DFT results

The (201) surface of Tl2TiO3 [Pnma] was studied in r2SCAN meta-GGA, where its surface energy equals 0.3 J m-2.
Within r2SCAN+rVV10, the (010) surface of Ba2Sr5B4S13 [C2/c] is found to have a surface energy of 0.4 J m-2.
The (111) surface plane of cubic YNi27Si26 [Pm-3m] (no spin) was studied in r2SCAN meta-GGA, where its surface energy equals 0.4 J m-2.
Within r2SCAN+rVV10, the (211) surface plane of tetragonal Cu2BeSiTe4 [I-42m] is found to have a surface energy of 0.6 J m-2.
Within r2SCAN meta-GGA, Tc at infinite dilution in hexagonal Ti4AlC3 [P6_3/mmc] is found to have a solution energy of Tc of -0.09 eV, an E_sol(Tc) at the solubility limit of 1.00 eV and a ΔV_rel(Tc) of -4.4 Å³.
Copper-site iron (Fe_Cu) in monoclinic Cu2Ga2Te3S [C2] was studied in the study of a defect (r2SCAN+rVV10, along one configuration coordinate), where its defect luminescence FWHM at 300 K equals 0.20 eV and its defect electron-phonon coupling strength (Huang-Rhys S) equals 6.5.
monoclinic BaGa2As2 [P2_1/c] was studied in HSE06 hybrid DFT, where its heat of formation equals -0.8 eV atom⁻¹.
trigonal Al35NbN36 [P3m1] was studied in r2SCAN meta-GGA (remark: the magnetic order is undecided), where its net spin moment equals 0.0 μB/atom.
bixbyite-type Zr2ON2 [Ibca] was studied in HSE06 hybrid DFT, where its calculated direct band gap equals 2.89 eV and its calculated band-gap energy (incl. SOC) equals 2.73 eV.
Within HSE06 hybrid DFT, triclinic Zn16TaSi15O48 [P1] is found to have a calculated band gap of 1.4 eV.
Interstitial H in SmCoGe [Pnma] was studied in r2SCAN meta-GGA (remark: 4f moments left out), where its single-atom hydrogen binding energy in the host equals 0.17 eV, its ΔV_rel(H_i) equals 5.1 Å³ and its total magnetic moment of the cell with one extra H atom relative to the pristine cell equals 0.18 μ_B.
tetragonal MgSnP2 [I-42d] was studied in r2SCANh, where its heat of formation equals -0.4 eV atom⁻¹.